DFT results

| formula | space group | system | method | remark | isotropic ²⁷Al hyperfine coupling a [MHz] | axial ²⁷Al hyperfine coupling b (A∥ = a + 2b) [MHz] |
|---|---|---|---|---|---|---|
| α-Al2O3 | R-3c | Ni on Al's site, charge -1, spin 1, about C3 symmetry, nucleus: Al with 6 O at 1.82 to 1.98 Å, 3.52 Å from the atom with the most spin, mean of 3 alike | DD-PBE0 on HSE06 geometries | the isotropic part lacks core polarization | 1.10 | 0.47 |
| 2H-AlN | - | substitutional Mo on the Al site, charge +1, spin 1, about C3v symmetry, nucleus: Al with 4 N at 1.86 to 1.92 Å, 3.0 Å from the atom with the most spin, mean of 3 alike | HSE06 | the isotropic part lacks core polarization | 15.2 | 1.03 |